With r²SCAN, we obtain for the (121) surface of ScNiCu [Imma] (no spin) an E$_{surf}$ of 1.79 J m⁻².

With r²SCAN, we obtain for C1 Ti6 [No. 162] a formation enthalpy of -0.25 eV atom⁻¹.

Calculations on Ge1 Y1 Zn1 [No. 194] with r²SCAN yield a calculated density of 6.24 g/cm³, a formation energy with respect to competing phases of -68 meV/atom, an atomization energy per atom of 3.93 eV atom⁻¹ and a density of states at the Fermi level of 0.18 per eV per atom.

With r²SCAN, we obtain for a (10$\bar{1}$2)-oriented surface of As1 C3 Hf4 [No. 194] a work function φ of 3.62 eV.